Calculated properties

SrCa6Mg2 [P4/mmm] by r2SCAN -> N(E) within ~0.4 eV of E$_{F}$ 1.018 states/eV per atom